First-principles data

| formula | space group | functional | average DOS within approximately ±0.4 eV of the Fermi level [states/eV per atom] |
|---|---|---|---|
| Y₄Sn₃ | I4̄3d | GGA-PBEsol | 0.538 |
| LaIrPd | Imma | BEEF-vdW | 0.710 |
| MgSc4PtCu2 | R-3m | GGA-PBEsol | 0.802 |
| Sc₄CuTe | P2₁/m | HSE12s | 0.709 |